formula; space group; method; compression modulus [GPa]
ordered Ga₀.₅Al₀.₅Sb; No. 115; r²SCAN; 55